Relaxed structures from a DFT study of these cases:
- a Ga dangling bond (backed by three N) with Mg in place of the Ga near the interface of SiO2 on the polar faces of Al0.25Ga0.75N
- a Ga dangling bond (backed by three N) near the interface of SiO2 on the polar faces of Al0.25Ga0.75N

They can include metastable forms and reference structures, such as a clean host or a free molecule. Learned potentials proposed many of the starting structures, and made any amorphous part.

A periodic cell (Al20Ga58H5MgN75O73Si33, charge +2), relaxed in HSE06:
265
Lattice="11.4786 0 0 -0.4415 11.4701 0 0.8757 -0.6175 24.9292" pbc="T T T"
N 8.448 7.201 0.515
N 2.253 8.865 0.479
N 4.565 11.092 0.603
N 9.355 4.184 0.718
N 3.245 5.743 0.746
N 0.116 6.472 0.732
N 5.375 7.957 0.716
N 6.189 4.918 0.77
N 1.84 0.448 0.877
N 7.172 1.932 0.89
N 0.986 3.424 0.873
N 10.71 9.589 0.865
N 7.729 10.34 0.862
N 10.32 1.161 0.955
N 4.083 2.719 0.971
Ga 10.247 7.737 1.243
Ga 4.046 9.326 1.226
Ga 6.74 0.109 1.344
Ga 3.695 0.876 1.327
Ga 7.977 5.431 1.262
Ga 1.874 7.06 1.284
Ga 7.17 8.533 1.317
Al 1.007 10.098 1.288
Ga 8.961 2.419 1.417
Ga 2.739 4.001 1.44
Ga 11.107 4.726 1.354
Al 4.969 6.199 1.393
Al 9.434 10.88 1.437
Al 0.544 1.683 1.461
Ga 5.856 3.197 1.513
N 10.228 7.744 3.232
N 4.056 9.252 3.241
N 1.054 10.013 3.218
N 6.722 0.116 3.308
N 3.675 0.886 3.309
N 0.578 1.676 3.334
N 11.123 4.72 3.312
N 7.984 5.473 3.265
N 4.954 6.243 3.301
N 1.924 7.04 3.281
N 7.108 8.508 3.273
N 9.393 10.822 3.319
N 8.923 2.435 3.371
N 5.855 3.233 3.435
N 2.76 4.028 3.384
Ga 1.896 0.358 3.874
Ga 10.276 1.152 3.917
Ga 9.345 4.239 3.929
Al 6.266 5.005 3.929
Al 3.212 5.779 3.925
Ga 0.122 6.51 3.885
Ga 8.463 7.247 3.889
Al 5.372 8.011 3.871
Al 2.333 8.784 3.891
Ga 10.731 9.528 3.851
Ga 7.607 10.3 3.902
Ga 4.523 11.045 3.91
Ga 7.157 1.898 3.96
Ga 4.067 2.687 3.953
Ga 0.985 3.466 3.951
N 1.88 0.372 5.834
N 6.269 5.001 5.84
N 3.181 5.783 5.846
N 8.47 7.269 5.85
N 5.36 8.04 5.795
N 2.348 8.76 5.837
N 10.718 9.539 5.81
N 10.271 1.144 5.866
N 7.138 1.866 5.909
N 4.059 2.682 5.915
N 0.954 3.475 5.896
N 9.398 4.241 5.894
N 0.145 6.477 5.881
N 7.565 10.335 5.87
N 4.544 11.033 5.886
Ga 8.928 2.42 6.439
Ga 10.249 7.766 6.432
Al 4.093 9.278 6.437
Ga 0.996 10.058 6.431
Ga 9.372 10.811 6.415
Al 6.709 0.111 6.468
Ga 3.647 0.861 6.452
Ga 0.563 1.662 6.466
Ga 5.847 3.213 6.473
Ga 2.729 3.997 6.475
Al 11.143 4.722 6.461
Ga 8.03 5.49 6.504
Ga 4.951 6.269 6.526
Al 1.882 7.005 6.456
Ga 7.122 8.531 6.475
N 6.702 0.133 8.372
N 3.62 0.897 8.424
N 0.593 1.631 8.43
N 8.917 2.401 8.37
N 2.76 3.951 8.441
N 11.153 4.684 8.367
N 1.89 6.98 8.401
N 10.215 7.787 8.384
N 7.082 8.499 8.447
N 4.132 9.255 8.355
N 0.995 10.123 8.412
N 9.372 10.803 8.357
N 5.823 3.243 8.454
N 7.992 5.46 8.469
N 4.997 6.249 8.554
Ga 10.255 1.124 8.948
Al 4.065 2.682 8.893
Ga 11.53 6.496 8.927
Ga 2.34 8.815 8.885
Al 1.892 0.403 8.984
Ga 7.154 1.92 9.017
Ga 9.371 4.173 8.975
Ga 10.686 9.557 9.008
Ga 7.597 10.306 8.964
Ga 4.514 11.055 9.006
Ga 1.008 3.419 9.105
Al 6.287 4.964 9.142
Ga 8.459 7.263 9.075
Al 5.373 8.032 9.136
Ga 3.225 5.68 9.162
N 4.138 2.65 10.74
N 2.293 8.807 10.838
N 1.916 0.428 10.95
N 10.243 1.136 10.858
N 9.402 4.097 10.894
N 11.559 6.546 10.866
N 7.626 10.322 10.881
N 7.198 1.928 10.979
N 8.486 7.268 11.021
N 10.707 9.601 11.007
N 4.482 11.032 11.005
N 0.941 3.347 11.076
N 6.317 4.942 11.12
Al 1.811 7.078 11.096
N 5.31 8.117 11.109
N 3.116 5.825 11.188
Ga 3.713 0.969 11.436
Ga 1.018 10.1 11.354
Ga 6.729 0.122 11.518
Al 0.493 1.567 11.54
Ga 11.108 4.772 11.495
Ga 9.348 10.857 11.519
Al 8.981 2.375 11.554
Ga 5.786 3.124 11.648
Ga 7.162 8.57 11.64
Ga 8.166 5.456 11.656
Ga 10.246 7.794 11.743
Al 3.906 9.34 11.701
Ga 4.943 6.273 11.751
Mg 2.184 4.6 12.682
O 5.04 2.08 13.09
O 11.707 1.001 13.155
O 9.287 2.145 13.242
O 0.311 5.121 13.248
O 9.188 5.378 13.185
H 10.55 7.912 13.247
O 2.949 9.546 13.215
O 6.923 -0.12 13.276
O 7.583 8.9 13.386
O 5.144 6.084 13.558
O 9.091 11.048 13.629
Si 10.286 1.085 13.924
Si 7.529 10.379 13.994
Si 10.429 5.256 14.188
O 3.087 4.879 14.608
Si 5.321 2.159 14.708
O 6.509 3.288 14.825
O 3.229 7.448 14.756
Si 3.154 9.07 14.773
Si 4.218 6.183 14.856
O 10.429 3.94 15.097
O 4.589 9.7 15.112
O 10.35 6.496 15.227
O 3.892 2.573 15.368
O 5.665 0.816 15.502
O 10.64 1.394 15.466
O 7.066 10.422 15.539
O 1.306 3.025 15.625
Si 2.784 3.66 15.732
O 7.955 5.474 15.798
O 1.999 9.419 15.852
Si 5.51 10.75 15.916
Si 11.194 2.844 15.979
Si 7.3 3.976 16.078
O 5.056 6.238 16.252
Si 9.117 6.576 16.279
O 8.773 8.161 16.503
O 8.36 2.934 16.69
O 11.019 9.577 16.672
O 2.971 4.355 17.127
O 6.144 4.137 17.205
Si 1.066 9.302 17.191
Si 9.567 9.306 17.367
O 5.117 10.476 17.437
O 10.793 3.021 17.537
O 8.673 10.636 17.647
Si 5.715 5.627 17.658
O 9.605 6.072 17.729
O 1.15 7.857 17.97
Si 9.24 2.896 18.065
O 1.542 10.462 18.232
O 7.058 6.216 18.399
Si 3.22 4.674 18.686
O 9.069 1.509 18.834
O 4.55 5.599 18.76
Si 8.549 5.701 18.903
O 9.954 8.829 18.867
Si 8.592 -0.019 18.976
O 8.708 4.087 19.038
Si 5.083 10.938 18.984
O 4.569 0.767 19.116
O 1.948 5.527 19.15
O 7.025 -0.049 19.256
O 3.485 3.287 19.421
Si 1.451 7.049 19.372
Si 1.784 -0.418 19.741
O 2.149 1.149 19.883
O 4.605 9.652 19.865
Si 3.646 1.788 19.977
O 2.663 7.836 20.079
Si 10.05 9.771 20.195
O 11.309 10.764 20.181
O 8.983 6.425 20.267
O 11.637 6.848 20.344
O 8.782 10.744 20.283
Si 3.368 9.111 20.772
O 2.295 10.315 20.808
Si 10.223 7.077 21.089
O 10.086 8.666 21.347
O 4.344 1.962 21.422
O 5.726 -0.209 22.101
O 3.656 8.684 22.314
Si 5.192 1.222 22.574
O 10.072 6.443 22.6
O 6.138 8.67 23.203
O 5.312 4.229 23.25
O 11.453 4.291 23.33
O 1.531 7.343 23.278
O 10.14 1.947 23.419
O 6.389 1.981 23.366
O 8.743 4.145 23.427
O 2.722 4.736 23.365
O 7.361 6.282 23.424
O 1.486 0.905 23.534
Ga 5.969 10.413 23.526
O 8.157 -0.54 23.603
O 4.646 6.643 23.58
O 8.718 8.344 23.58
Si 2.671 8.41 23.587
O 4.055 0.741 23.705
Ga 6.977 3.749 23.734
Ga 1.16 5.599 23.699
Si 8.92 6.758 23.697
O 1.983 9.897 23.694
O 10.289 10.371 23.662
Si 10.169 3.491 23.826
Ga 11.222 0.618 23.892
Si 4.168 5.111 23.871
Si 6.117 7.265 23.866
Si 2.676 -0.014 24.04
Si 8.815 9.87 24.018
H 8.015 1.292 24.794
H 1.888 2.792 24.778
H 11.53 9.068 24.774
H 5.048 2.135 24.886

A periodic cell (Al20Ga58H5MgN75O73Si33, charge +2), relaxed in HSE06:
265
Lattice="11.4786 0 0 -0.4415 11.4701 0 0.8757 -0.6175 24.9292" pbc="T T T"
N 8.476 7.183 0.507
N 2.282 8.84 0.476
N 4.599 11.068 0.608
N 9.386 4.165 0.713
N 3.272 5.722 0.75
N 0.145 6.451 0.736
N 5.401 7.936 0.715
N 6.216 4.899 0.772
N 1.865 0.421 0.89
N 7.201 1.913 0.889
N 1.015 3.404 0.881
N 10.738 9.567 0.866
N 7.761 10.322 0.861
N 10.35 1.14 0.95
N 4.111 2.703 0.979
Ga 10.275 7.716 1.246
Ga 4.073 9.304 1.231
Ga 6.773 0.089 1.349
Ga 3.727 0.856 1.324
Ga 8.006 5.413 1.26
Ga 1.903 7.038 1.29
Ga 7.198 8.515 1.315
Al 1.036 10.07 1.293
Ga 8.991 2.399 1.414
Ga 11.135 4.707 1.363
Al 4.995 6.178 1.397
Al 9.465 10.86 1.438
Al 0.571 1.662 1.466
Ga 5.886 3.178 1.518
Ga 2.768 3.982 1.453
N 10.256 7.724 3.235
N 4.082 9.231 3.247
N 1.085 9.987 3.222
N 6.754 0.095 3.307
N 3.707 0.867 3.306
N 0.606 1.656 3.335
N 11.15 4.704 3.319
N 8.011 5.457 3.258
N 4.977 6.224 3.305
N 1.951 7.019 3.289
N 7.136 8.489 3.27
N 9.421 10.802 3.317
N 8.953 2.415 3.363
N 5.886 3.214 3.438
N 2.788 4.01 3.397
Ga 1.928 0.337 3.865
Ga 10.302 1.131 3.918
Ga 9.366 4.219 3.925
Al 6.296 4.988 3.926
Al 3.236 5.763 3.937
Ga 0.151 6.494 3.894
Ga 8.49 7.229 3.89
Al 5.401 7.991 3.871
Al 2.361 8.761 3.902
Ga 10.758 9.509 3.852
Ga 7.637 10.28 3.905
Ga 4.556 11.027 3.907
Ga 7.19 1.876 3.96
Ga 4.1 2.665 3.958
Ga 1.009 3.445 3.953
N 1.914 0.351 5.819
N 6.298 4.989 5.834
N 5.391 8.02 5.794
N 10.745 9.523 5.807
N 10.298 1.12 5.864
N 7.173 1.844 5.903
N 4.091 2.661 5.922
N 0.976 3.452 5.899
N 9.415 4.223 5.883
N 3.201 5.769 5.868
N 0.174 6.465 5.901
N 8.498 7.253 5.851
N 2.377 8.735 5.86
N 7.597 10.314 5.873
N 4.58 11.014 5.88
Ga 3.677 0.832 6.446
Ga 8.961 2.4 6.438
Al 11.156 4.701 6.441
Ga 10.271 7.76 6.436
Al 4.132 9.263 6.433
Ga 1.019 10.049 6.426
Ga 9.402 10.79 6.426
Al 6.745 0.094 6.468
Ga 0.591 1.626 6.452
Ga 5.894 3.196 6.462
Ga 2.753 3.97 6.461
Ga 8.057 5.476 6.505
Ga 4.983 6.25 6.522
Al 1.907 6.987 6.491
Ga 7.151 8.514 6.481
N 11.154 4.663 8.337
N 4.179 9.247 8.347
N 6.74 0.12 8.374
N 3.65 0.871 8.413
N 0.623 1.59 8.414
N 8.957 2.383 8.369
N 5.865 3.237 8.429
N 2.781 3.911 8.439
N 10.232 7.793 8.39
N 1.02 10.127 8.397
N 9.407 10.777 8.373
N 8.017 5.454 8.473
N 1.91 6.963 8.499
N 7.101 8.487 8.455
N 5.023 6.232 8.556
Al 4.113 2.659 8.822
Ga 10.284 1.101 8.95
Ga 11.493 6.461 8.904
Ga 2.381 8.86 8.853
Al 1.932 0.389 9.013
Ga 7.194 1.911 9.007
Ga 1.003 3.392 9.003
Ga 9.382 4.157 8.982
Ga 10.74 9.553 9.043
Ga 7.63 10.289 8.976
Ga 4.554 11.05 9.007
Al 6.316 4.95 9.132
Ga 8.476 7.259 9.084
Al 5.398 8.016 9.143
Ga 3.285 5.612 9.153
N 4.266 2.58 10.662
N 11.57 6.527 10.845
Al 1.839 7.062 10.791
N 2.341 8.803 10.783
N 10.281 1.108 10.865
N 9.417 4.099 10.906
N 7.664 10.3 10.899
N 1.974 0.415 10.993
N 7.258 1.918 10.971
N 0.759 3.269 10.966
N 8.508 7.269 11.031
N 4.525 11.023 11.008
N 6.321 4.947 11.125
N 5.321 8.094 11.134
N 10.791 9.598 11.053
N 3.105 5.812 11.203
Ga 6.779 0.115 11.509
Ga 3.778 0.957 11.496
Al 9.022 2.36 11.544
Ga 11.121 4.772 11.493
Ga 1.128 10.068 11.505
Ga 9.389 10.827 11.524
Al 0.508 1.469 11.57
Ga 5.872 3.106 11.605
Ga 8.182 5.446 11.635
Ga 10.29 7.782 11.734
Ga 7.185 8.56 11.659
Al 3.917 9.338 11.651
Ga 4.949 6.249 11.758
O 5.038 2.044 13.018
Mg 2.207 5.251 13.057
O 2.747 9.667 13.122
O 11.71 0.932 13.192
O 9.322 2.136 13.238
O 9.108 5.369 13.218
H 10.557 7.868 13.248
O 6.925 -0.063 13.282
O 0.258 5.155 13.272
O 7.509 8.918 13.425
O 4.974 6.009 13.603
O 9.066 11.036 13.697
Si 10.281 1.063 13.95
Si 7.485 10.405 14.02
Si 10.356 5.272 14.199
Si 5.258 2.224 14.636
O 3.208 7.585 14.646
Si 3.028 9.207 14.693
O 6.438 3.359 14.772
O 2.949 5.093 14.9
Si 4.168 6.315 14.949
O 4.451 9.886 14.966
O 3.781 2.683 15.139
O 10.366 3.962 15.113
O 10.299 6.519 15.233
O 5.585 0.931 15.514
O 10.626 1.416 15.488
O 6.944 10.457 15.55
O 1.24 3.108 15.715
Si 2.734 3.686 15.805
O 7.88 5.539 15.777
O 1.915 9.491 15.819
Si 5.392 10.843 15.872
Si 11.126 2.878 16.011
Si 7.216 4.046 16.039
O 4.98 6.433 16.343
Si 9.055 6.616 16.27
O 8.717 8.201 16.483
O 10.96 9.622 16.649
O 8.253 2.995 16.678
O 6.042 4.24 17.139
Si 1.002 9.359 17.177
O 3.1 4.084 17.27
Si 9.512 9.345 17.344
O 4.922 10.533 17.369
O 10.685 3.05 17.557
O 8.629 10.681 17.607
Si 5.649 5.703 17.696
O 9.531 6.1 17.721
O 1.108 7.906 17.931
Si 9.126 2.931 18.059
O 1.478 10.51 18.226
O 6.998 6.269 18.425
O 8.937 1.541 18.816
Si 3.195 4.653 18.769
O 4.504 5.611 18.813
O 9.895 8.863 18.841
Si 8.508 -0.003 18.936
Si 8.489 5.738 18.908
Si 4.971 10.976 18.928
O 8.607 4.121 19.038
O 1.888 5.548 19.024
O 4.513 0.843 19.118
O 6.937 -0.08 19.156
Si 1.409 7.067 19.317
O 3.404 3.36 19.67
Si 1.715 -0.403 19.753
O 4.503 9.697 19.818
O 2.112 1.151 19.94
O 2.637 7.813 20.037
Si 3.599 1.809 20.06
Si 9.978 9.801 20.174
O 8.694 10.758 20.245
O 11.224 10.813 20.157
O 8.948 6.452 20.265
O 11.601 6.872 20.296
Si 3.306 9.102 20.747
O 2.19 10.266 20.805
Si 10.201 7.099 21.072
O 10.047 8.69 21.319
O 4.334 1.91 21.486
O 5.765 -0.236 22.107
O 3.645 8.662 22.273
Si 5.225 1.181 22.605
O 10.08 6.449 22.576
O 6.139 8.644 23.194
O 5.341 4.214 23.25
O 11.467 4.292 23.317
O 1.554 7.317 23.274
O 10.185 1.931 23.41
O 6.415 1.959 23.385
O 8.768 4.123 23.423
O 2.747 4.707 23.369
O 7.381 6.263 23.422
O 1.528 0.879 23.535
Ga 6.002 10.384 23.536
O 8.187 -0.56 23.599
O 4.659 6.625 23.579
O 8.728 8.331 23.58
Si 2.697 8.382 23.579
O 4.104 0.684 23.744
Ga 7.003 3.731 23.743
Ga 1.188 5.577 23.707
Si 8.939 6.744 23.693
O 2.012 9.869 23.701
O 10.32 10.353 23.654
Si 10.197 3.474 23.823
Ga 11.26 0.599 23.894
Si 4.192 5.088 23.874
Si 6.134 7.242 23.866
Si 8.847 9.855 24.019
Si 2.706 -0.046 24.057
H 8.038 1.272 24.794
H 1.921 2.775 24.787
H 11.561 9.046 24.776
H 5.076 2.127 24.895
